Simulation summary

Na3Ag3W2O6F6 (R-3), S_F center; r²SCAN with HSE06 band edges (remark: further charges may be stable); (0/1-) acceptor level above the valence band: 1.71 eV; (0/1-) acceptor level below the conduction band: 2.31 eV
SrMgO2(001) slab (Pnma), top layer O, then SrMg, from the bulk band edges; DFT (r2SCAN); EA: 1.79 eV
orthopyroxene magnesium metagermanate, Li_Mg center, site 8c at 0.16 0.12 0.51; r²SCAN with HSE06 band edges (remark: further charges may be stable); number of unpaired electrons per defect of charge 0: 1; number of unpaired electrons per defect of charge -1: 0.00
Ag2CdSiSeS3 (Cm), V_Si^{×} center, Si-rich; DFT (r2SCAN); formation energy before relaxation: 6.34 eV; change in net magnetisation: 0.0 μ_B